First-principles data

r2SCAN predicts that PdNiBr6 in R-3 (remark: not the ground state) has a formation enthalpy of -0.49 eV atom⁻¹.
HSE06 predicts that Rh3RuSr8 in Pm-3m has a formation enthalpy of 0.04 eV atom⁻¹.
PET-OMat-S (machine-learned potential) gives MoP4TaZr2 in Pmm2 a formation enthalpy of -0.98 eV atom⁻¹.
PET-OMat-S (machine-learned potential) predicts that As3Be2PSi2 in C2 has a formation enthalpy of -0.26 eV atom⁻¹.